First-principles data

We ran LDA on HfCo2 (space group No. 227) (at 9 GPa) and found that its density of electronic states g(E) within roughly 0.2 eV on either side of the Fermi level is 1.195 states/eV per atom.

We ran GGA-PBEsol on Al3C2F (space group No. 115) and found that its density of electronic states g(E) within roughly 0.2 eV on either side of the Fermi level is 0.140 states/eV per atom.

When HfZr2TaSi4 (space group Pmm2) is calculated with LAK, the density of electronic states g(E) within roughly 0.2 eV on either side of the Fermi level is 0.416 states/eV per atom.

When ordered Ta0.5Nb0.5C (space group No. 166) is calculated with GGA-PBEsol, the density of electronic states g(E) within roughly 0.2 eV on either side of the Fermi level is 0.328 states/eV per atom and the average band velocity magnitude at EF is 7.640 10⁵ m/s.

When AgCuIn (space group No. 156) is calculated with RPBE, the density of electronic states g(E) within roughly 0.2 eV on either side of the Fermi level is 0.276 states/eV per atom and the average band velocity magnitude at EF is 10.59 10⁵ m/s.

We ran GGA-PBE on KBiNb2O6 (space group No. 123) (at 2.5 GPa) and found that its density of electronic states g(E) within roughly 0.2 eV on either side of the Fermi level is 0.423 states/eV per atom.

When MnPdPt3Ni3 (space group P4mm) is calculated with r²SCAN, the density of electronic states g(E) within roughly 0.2 eV on either side of the Fermi level is 0.771 states/eV per atom, the electron spin polarization in an energy window around EF is -38.47 % and the largest single-site spin moment (m_max) is 3.761 Bohr magnetons.

When ordered Pd2Ge0.5Si0.5 (space group No. 187) is calculated with GGA-PBE, the density of electronic states g(E) within roughly 0.2 eV on either side of the Fermi level is 0.510 states/eV per atom.

When PtNiGe (space group No. 156) is calculated with r²SCAN, the density of electronic states g(E) within roughly 0.2 eV on either side of the Fermi level is 0.447 states/eV per atom.

We ran GGA-PBE on Ag2MnGeSe4 (space group No. 121) (on the lattice of Ag2MnGeTe4) (remark: doubtful) and found that its density of electronic states g(E) within roughly 0.2 eV on either side of the Fermi level is 0.042 states/eV per atom and its electron spin polarization in an energy window around EF is 66.20 %.

We ran LAK on Fe2Pt3Pd3 (space group No. 99) and found that its density of electronic states g(E) within roughly 0.2 eV on either side of the Fermi level is 0.533 states/eV per atom, its electron spin polarization in an energy window around EF is -48.90 % and its largest single-site spin moment (m_max) is 3.551 Bohr magnetons.

When Sn2Si3CGe4 (space group No. 160) (at 2 GPa) is calculated with vdW-DF, the density of electronic states g(E) within roughly 0.2 eV on either side of the Fermi level is 0.109 states/eV per atom.

When VSn2S2Se4 (space group No. 8) (+2.25% biaxial strain in the (001) plane) is calculated with LDA, the density of electronic states g(E) within roughly 0.2 eV on either side of the Fermi level is 0.601 states/eV per atom, the electron spin polarization in an energy window around EF is 51.72 % and the largest single-site spin moment (m_max) is 0.866 Bohr magnetons.

When Mg5Au (space group No. 155) is calculated with LDA, the density of electronic states g(E) within roughly 0.2 eV on either side of the Fermi level is 0.304 states/eV per atom.

We ran LDA on Al4Se3Te3 (space group P2/m) (+0.75% biaxial strain in the (001) plane) and found that its density of electronic states g(E) within roughly 0.2 eV on either side of the Fermi level is 0.163 states/eV per atom.

We ran r²SCAN on Hf2ZrMoN4 (space group No. 99) and found that its density of electronic states g(E) within roughly 0.2 eV on either side of the Fermi level is 0.418 states/eV per atom.

When VNbSe4 (space group No. 187) (on the lattice of VNbS4) is calculated with LDA, the density of electronic states g(E) within roughly 0.2 eV on either side of the Fermi level is 0.821 states/eV per atom, the electron spin polarization in an energy window around EF is -13.45 % and the largest single-site spin moment (m_max) is 0.512 Bohr magnetons.

When Sr2Fe2O5 (space group P4/mmm) (spins ferromagnetic) is calculated with r²SCAN, the density of electronic states g(E) within roughly 0.2 eV on either side of the Fermi level is 0.111 states/eV per atom, the electron spin polarization in an energy window around EF is -24.78 % and the largest single-site spin moment (m_max) is 3.905 Bohr magnetons. In experiments on Sr2Fe2O5 (Pnma), the ordered moment is 4.5 μB (for Fe, 77 K).

When Pd (palladium) is calculated with GGA-PBE, the density of electronic states g(E) within roughly 0.2 eV on either side of the Fermi level is 2.131 states/eV per atom, the average band velocity magnitude at EF is 2.925 10⁵ m/s, the direction-averaged Drude plasma frequency is 7.422 eV and the product of resistivity and electron mean free path, averaged over directions is 4.130 10⁻¹⁶ Ω m². As measured, Pd (Fm-3m) has a plasma energy of 6.5 eV (crystalline, Drude fit).

We ran rSCAN on BAlNSb (space group No. 160) (at 4 GPa) and found that its density of electronic states g(E) within roughly 0.2 eV on either side of the Fermi level is 0.180 states/eV per atom.

We ran GGA-PBE on Fe2CoNi (space group Pmmm) (+1% biaxial strain in the (100) plane) and found that its density of electronic states g(E) within roughly 0.2 eV on either side of the Fermi level is 1.020 states/eV per atom, its average band velocity magnitude at EF is 2.963 10⁵ m/s, its electron spin polarization in an energy window around EF is -47.66 % and its largest single-site spin moment (m_max) is 2.555 Bohr magnetons.

When monoclinic tungsten diphosphide is calculated with rVV10, the density of electronic states g(E) within roughly 0.2 eV on either side of the Fermi level is 0.278 states/eV per atom.

When ordered Sr0.5Ba0.5RuO3 (space group No. 225) (-3% biaxial strain in the (001) plane) is calculated with GGA-PBE, the density of electronic states g(E) within roughly 0.2 eV on either side of the Fermi level is 0.707 states/eV per atom, the electron spin polarization in an energy window around EF is 12.18 %, the E_strained − E_unstrained is 25.48 meV atom⁻¹ and the mean in-plane normal stress in the tension-positive convention is -8.825 GPa.

When Sn5C3 (space group No. 215) is calculated with GGA-PBEsol, the density of electronic states g(E) within roughly 0.2 eV on either side of the Fermi level is 0.261 states/eV per atom, the VRH shear modulus G is 36.36 GPa, the E_VRH is 96.08 GPa, the elastic tensor component C11 is 128.1 GPa, the elastic tensor component C12 is 70.37 GPa and the elastic tensor component C44 is 42.43 GPa.

We ran PBE+D3(BJ) on In2Te3 (indium(III) telluride) (space group No. 166) and found that its density of electronic states g(E) within roughly 0.2 eV on either side of the Fermi level is 0.286 states/eV per atom.

We ran GGA-PBEsol on L12 NbCo3 (space group Pm-3m) (at 7.5 GPa) and found that its density of electronic states g(E) within roughly 0.2 eV on either side of the Fermi level is 0.926 states/eV per atom, its average band velocity magnitude at EF is 2.788 10⁵ m/s, its VRH shear modulus G is 157.5 GPa, its E_VRH is 401.3 GPa, its elastic tensor component C11 is 447.1 GPa and its elastic tensor component C12 is 221.3 GPa.

We ran SCAN on L12 PtNi3 (space group No. 221) and found that its density of electronic states g(E) within roughly 0.2 eV on either side of the Fermi level is 1.194 states/eV per atom, its average band velocity magnitude at EF is 2.871 10⁵ m/s, its electron spin polarization in an energy window around EF is -73.52 % and its largest single-site spin moment (m_max) is 0.926 Bohr magnetons.

When HfVMn (space group No. 74) is calculated with LDA (VWN), the density of electronic states g(E) within roughly 0.2 eV on either side of the Fermi level is 0.704 states/eV per atom.

We ran PBE+D3(BJ) on SrHg2SnO5 (space group No. 156) (remark: doubtful) and found that its density of electronic states g(E) within roughly 0.2 eV on either side of the Fermi level is 0.120 states/eV per atom.

We ran LDA on HfPtTe4 (space group No. 10) (at 4 GPa) and found that its density of electronic states g(E) within roughly 0.2 eV on either side of the Fermi level is 0.441 states/eV per atom.

We ran GGA-PBE on ordered Hf0.25Ti0.75N (space group No. 123) (+0.5% biaxial strain in the (001) plane) and found that its density of electronic states g(E) within roughly 0.2 eV on either side of the Fermi level is 0.429 states/eV per atom, its E_strained − E_unstrained is 0.891 meV atom⁻¹ and its mean in-plane normal stress in the tension-positive convention is 3.115 GPa.

When ordered Ta0.75Nb0.25N (space group No. 156) is calculated with LAK, the density of electronic states g(E) within roughly 0.2 eV on either side of the Fermi level is 0.183 states/eV per atom.